Computed values

DFT-PBE predicts that SiHfCN [#8] has an E_f of -0.48 eV per atom. DFT-PBE gives MnRuP [#62] an E_f of -0.48 eV per atom. SevenNet-l3i5 (machine-learned potential) gives ZrHfO4 [P21/m] an E_f of -3.43 eV per atom. DFT-PBE gives V₉Ga₂Sn [#47] an E_f of -0.13 eV per atom. DFT (LDA) predicts that ScPb₂BiO₆ [#38] (remark: doubtful: it includes the strain energy of another functional's geometry) has an E_f of -1.87 eV per atom. DFT-r2SCAN predicts that PtPdZn₂ [#47] (remark: doubtful: it includes the strain energy of another functional's geometry) has an E_f of -0.61 eV per atom. Experimentally, PbTe (Fm-3m) has a formation enthalpy of -70.3 kJ/mol. PET-OMat-S (machine-learned potential) gives rock-salt lead telluride an E_f of -0.41 eV per atom. DFT-r2SCAN gives Zn5S3Se2 [I-4m2] an E_f of -0.92 eV per atom. MACE-MPA-0 (machine-learned potential) gives TiSnS [#156] an E_f of -0.66 eV per atom. DFT-PBEsol predicts that Ru4CSi3 [R3] has an E_f of -0.27 eV per atom. PBE+D3(BJ) gives InGa3S4 [P3m1] an E_f of -0.67 eV per atom. PET-OMAD-S (machine-learned potential) predicts that CdAl2Se2Te2 [Ama2] (C2 order with 50% unlike pairs) has an E_f of -0.53 eV per atom. DFT-PBE gives CrAl2B2 [Imm2] (remark: doubtful: it includes the strain energy of another functional's geometry) an E_f of 0.10 eV per atom. DFT-PBEsol predicts that MnAu₂Al [#225] has an E_f of -0.22 eV per atom. MACE-MPA-0 (machine-learned potential) predicts that Ga₃Al₃N₂As₄ [#156] has an E_f of -0.32 eV per atom. PBE+D3(BJ) gives SnZnO₂ [#99] an E_f of -1.13 eV per atom. PET-OMat-S (machine-learned potential) gives In₂Ga₃PSb₄ [#160] an E_f of -0.10 eV per atom. DFT-PBEsol gives bismuth tantalate (BiTaO₄) [#65] an E_f of -2.16 eV per atom. MACE-MPA-0+D3(BJ) (machine-learned potential) gives Y₂InGaS₆ [#187] an E_f of -1.37 eV per atom. DFT-PBE predicts that Na₆PBi [#187] has an E_f of -0.34 eV per atom. PET-OMat-S (machine-learned potential) gives WGeSi [#8] an E_f of -0.11 eV per atom. DFT-r2SCAN predicts that BiPd [Pm-3m] has an E_f of -0.17 eV per atom. DFT-r2SCAN gives Pr₃AlC [#221] (remark: doubtful: the cells may be in different spin or electronic states, so their differences needn't come from the stated change) an E_f of -0.34 eV per atom. PET-MAD-S 1.6 (machine-learned potential) gives Ga₃AlB₂P₆ [#8] an E_f of -0.37 eV per atom.